Calculated properties

DFT-PBEsol run on HfTiNbAu (P4mm) finished: elastic constant C13 = 127.2 GPa, elastic constant C33 = 192.1 GPa, elastic constant C44 = 69.81 GPa, Poisson's ratio (Hill average) = 0.365, longitudinal speed of sound in a polycrystal = 4.185 km/s, transverse speed of sound in a polycrystal = 1.928 km/s
DFT (LDA) run on NaGeP (P3m1) (remark: without LO-TO splitting) finished: highest zone-center phonon frequency = 368 cm⁻¹
DFT-r2SCAN run on Cd4SSeTe2 (P3m1) (remark: without LO-TO splitting) finished: highest zone-center phonon frequency = 268 cm⁻¹
DFT-PBEsol run on LaIrAl5 (P4/mmm) finished: formation energy = -0.57 eV per atom